With r2SCAN on r2SCAN+rVV10 geometries, we obtain for a Cl atom (in a molecule with no bond to the surface; bonded to 3 F) of intact adsorbed ClF3 on Si(100)-(2×1) slab with one OH at the same end of every dimer in a row and one H at the opposite end (coverage 0.85 per nm²) (remark: the surface is metastable, as it has a lower form; at best metastable, as a reacted form is lower; less sure, as electrons probably drifted into a level that the hole pulls down; a charge-transfer final state, so the main line may lie higher) a final-state Bader charge of Cl, including the core-hole charge of 1.09 e and an adsorbate Bader electron gain in the core-hole state (overstates charge transfer) of 0.76.

Calculations on a Cl atom (bonded to Si, and to Hf of the surface) of intact adsorbed SiCl2 on hydroxylated monoclinic HfO2 (-111) facet with 2.3 terminal OH and 2.3 μ-OH groups per nm² (coverage 0.76 per nm²) with r2SCAN on r2SCAN+rVV10 geometries (remark: at best metastable, as a reacted form is lower) yield a ground-state QTAIM charge of Cl of -0.70 e, a final-state Bader charge of Cl, including the core-hole charge of 0.00 e and an adsorbate Bader electron gain in the core-hole state (overstates charge transfer) of 0.18.

Calculations on a Cl atom (bonded to 3 La of the surface) of reacted SiCl4 (split into Cl3Si (on La and O) and Cl (on La)) on bare hexagonal La2O3(0001) (coverage 0.83 per nm²) with r2SCAN on r2SCAN+rVV10 geometries (remark: other products may be lower) yield a ground-state QTAIM charge of Cl of -0.77 e.

Calculations on a Cl atom (bonded to Ta, and to W of the surface; one of 2 alike) of intact adsorbed TaCl5 on clean W(110) (coverage 0.88 per nm²) with r2SCAN on r2SCAN+rVV10 geometries (remark: partly dissociated, with a bond stretched by over 18%; at best metastable, as a reacted form is lower) yield a ground-state QTAIM charge of Cl of -0.60 e, a final-state Bader charge of Cl, including the core-hole charge of -0.06 e and an adsorbate Bader electron gain in the core-hole state (overstates charge transfer) of 0.69.

Calculations on a Cl atom (bonded to Si, and to Si of the surface; Cl-Si 2.48 Å, Cl-surface Si 2.08 Å) of intact adsorbed Si2Cl6 on β-Si3N4 (0001) surface without adsorbates (coverage 0.67 per nm²) with r2SCAN on r2SCAN+rVV10 geometries (remark: the surface is metastable, as it has a lower form; partly dissociated, with a bond stretched by over 18%; at best metastable, as a reacted form is lower) yield a ground-state QTAIM charge of Cl of -0.72 e, a final-state Bader charge of Cl, including the core-hole charge of -0.03 e and an adsorbate Bader electron gain in the core-hole state (overstates charge transfer) of 0.23.